Q: What does GGA-PBEsol give for monoclinic PbSn4Se5 (C2/m)?
A: The lowest optical phonon at the zone centre (negative if imaginary) is 29.55 cm⁻¹.

Task: estimate the GGA-PBEsol result for the (001) facet of rock-salt zirconium mononitride (Fm-3m) (6.8 Å film).
Answer: surface energy 1.60 J/m2

Task: estimate the BEEF-vdW result for ζ-V4C3.
Answer: calculated band gap 0.00 eV

Task: estimate the HSE06 hybrid DFT result for the (010) surface of Ag2ZnIn2S5 (Cm) (6.0 Å film).
Answer: electron affinity 4.66 eV

Q: What does r2SCAN meta-GGA give for a N-on-O substitution (site 3 of 3) in monoclinic NaCr3O8 (C2/m) (1 in 24)?
A: The net spin moment of the cell is 8 μB and the largest spin moment on one atom is 2.369 μB.

Task: estimate the MACE-MPA-0 (machine-learned potential) result for orthorhombic TaRuCu2Pt2 (Imm2) (remark: doubtful: the cell and its end members may not have kept one structure).
Answer: energy of mixing from TaRuCu4 and TaRuPt4 in the F-43m structure -101.7 meV/atom

Task: estimate the DFT-LDA result for the (11-20) facet of trigonal BaCaAu2As2 (P-3m1) (11.1 Å film) (remark: doubtful: it includes the strain energy of another functional's geometry).
Answer: surface energy 0.90 J/m2

Task: estimate the r2SCAN meta-GGA result for a Pb-on-Li substitution in cation-ordered rock-salt trilithium niobate (1 in 12).
Answer: substitution energy 6.27 eV